First-principles data

compound  symmetry  theory  result
Rh<sub>2</sub>Sb  P6<sub>3</sub>/mmc  mBEEF  density of states within about 0.2 eV of the Fermi level 0.789 states/eV per atom
CsLi2LaI6  R3  PBEsol  mean electronic relative permittivity 4.129; long-wavelength refractive index (mean over directions) 2.032; birefringence (extraordinary less ordinary index) -0.024